Simulation summary

Compound & Symmetry & Case & Method & Outward shift δz of outer S atoms with respect to mid-slab [Å] \\
\hline
Cs$_3$SbS$_3$ (100) & P2$_1$3, #198 & top layer S, then 2 Cs & r2SCAN+rVV10 & -0.05 \\